Crystal, Symmetry, Functional, Result
ZrNiCu4, F-43m, PET-OMat-S (machine-learned potential), lowest zone-center optical phonon frequency (negative if imaginary) 83.70 cm-1
Rb₂InBiBr₄Cl₂, No. 1, CAM-B3LYP, "maximum phonon frequency at Γ (simulation cell) 217.4 cm-1; E_mix (ref. Rb₂InBiCl₆ and Rb₂InBiBr₆, both R3) 1.587 meV/atom"
ordered In₀.₇₅Al₀.₂₅Sb₀.₂₅As₀.₇₅, No. 38, PBEsol, bulk modulus 55 GPa
SnPbGe₄S₂Te₄, No. 8, optB88-vdW, calculated smallest direct gap 0.702 eV